Pt₂Ni₂Cu₅Al in No. 5, substitutional gold on the copper site (next to 2 Al, 6 Cu, 2 Ni and 2 Pt), 1 out of 15
functional: HSE06 hybrid DFT
DOS near EF (about ±0.4 eV): 0.344 states/eV per atom

Mg₂YGe₂ in No. 139
functional: HISS
DOS near EF (about ±0.4 eV): 0.347 states/eV per atom

CaHfSb₂ in No. 166
functional: r2SCAN meta-GGA
DOS near EF (about ±0.4 eV): 0.191 states/eV per atom

PtCoO₂ in No. 166
functional: r2SCAN meta-GGA
remark: doubtful: two programs disagree under PBEsol
DOS near EF (about ±0.4 eV): 0.184 states/eV per atom